First-principles data

[DFT-r2SCAN] ordered Al0.5Ga0.5Ge2Sb (No. 82): G_VRH = 38.91 GPa, Young's modulus (Voigt–Reuss–Hill average) = 95.50 GPa, mixing enthalpy with respect to I-42d GaGe2Sb and I-42d AlGe2Sb = 1.049 meV/atom, isotropic Poisson ratio (VRH) = 0.227, Vickers hardness (empirical model) = 5.876 GPa, longitudinal sound velocity v_l (polycrystalline) = 4.699 km s⁻¹
[N12-SX] ordered Sc0.125In0.125Al0.75N (No. 156): calculated largest E_g near the Fermi energy = 2.711 eV, calculated gap between the highest occupied and lowest unoccupied levels = 2.711 eV
[DFT-PBEsol] Sn2ScBa3O9 (No. 164), S-for-O substitution (next to 2 Sn), 1-in-18 replacement: substitutional energy = 2.9 eV
[BEEF-vdW] Au5Cr (No. 65), neutral interstitial O atom, 24-atom cell, Au-rich growth conditions (remark: doubtful: it includes the strain energy of another functional's geometry): defect formation energy = 1.8 eV